DFT results

| compound | symmetry | case | method | O Bader charge q (ground state) [e] | change in O Bader charge relative to the perfect crystal [e] |
|---|---|---|---|---|---|
| monoclinic HfO2 | P21/c | Ba on Hf's site next to Nb on Hf's site, charge -1, atom: O with 1 Nb at 1.87 Å, 1 Hf at 2.13 Å and 1 Ba at 2.59 Å, 1.9 Å from the defect | r2SCAN | -1.17 | 0.12 |